- w-Al0.67Sc0.33N(0001) capacitor (Pt(111) electrodes, shorted, V = 0), 8 cation planes thick, ordered alloy with zigzag chains of the rarer cation, fcc Pt strained to fit the film, abrupt single-domain model, with Nb in place of the metal of the electrode's first plane at its top interface, polarized toward the top interface, at the interface that the polarization points away from: r²SCAN+rVV10 (remark: not checked against measurements; an electrode reconstructed) distance between the film's outermost cation plane and the first electrode plane 2.57 Å, interface-plane rumpling on the electrode side 0.40 Å, areal Bader charge density of the nearer half of the electrode 0.17 e/nm², mean N Bader charge (outermost N sites of the film) -1.82 e, signed distance from the film's outermost cation plane to its outermost nitrogen atom (outward positive) 0.49 Å
- (111)-oriented polar orthorhombic ZrO2 (space group Pca2_1) between short-circuited (0001)-oriented rhenium electrodes, 6 cation planes thick, hcp Re strained to fit the film, abrupt single-domain model, polarization counted from cubic fluorite, at the interface that the polarization points away from: r²SCAN+rVV10 (remark: not checked against measurements) distance between the film's outermost cation plane and the first electrode plane 2.93 Å, interface-plane rumpling on the electrode side 0.20 Å, areal Bader charge density of the nearer half of the electrode 1.53 e/nm², mean O Bader charge (outermost O sites of the film) -1.27 e, signed distance from the film's outermost cation plane to its outermost oxygen atom (outward positive) 0.94 Å
- a shorted capacitor of polar (Pca21) Hf0.5Zr0.5O2 (001) between Ta-ended TaN(111) electrodes, 8 cation planes thick, ordered alloy, rock-salt TaN strained to fit the film, abrupt single-domain model, polarization counted from cubic fluorite, with 1/2 F added for each outermost cation at its top interface, polarized toward the top interface, at the interface that the polarization points away from: r²SCAN+rVV10 (remark: not checked against measurements; an electrode reconstructed) distance between the film's outermost cation plane and the first electrode plane 2.80 Å, interface-plane rumpling on the electrode side 0.12 Å, areal Bader charge density of the nearer half of the electrode 4.95 e/nm², mean O Bader charge (outermost O sites of the film) -1.35 e, signed distance from the film's outermost cation plane to its outermost oxygen atom (outward positive) 1.58 Å
- short-circuited TiN(111)/Pca2_1-HfO2(001)/TiN(111) heterostructure with each electrode terminated by its Ti plane, 10 cation planes thick, rock-salt TiN strained to fit the film, abrupt single-domain model, polarization counted from cubic fluorite, at the interface that the polarization points toward: r²SCAN+rVV10 (remark: not checked against measurements) distance between the film's outermost cation plane and the first electrode plane 2.59 Å, interface-plane rumpling on the electrode side 0.25 Å, areal Bader charge density of the nearer half of the electrode 4.06 e/nm², mean O Bader charge (outermost O sites of the film) -1.34 e, signed distance from the film's outermost cation plane to its outermost oxygen atom (outward positive) 1.38 Å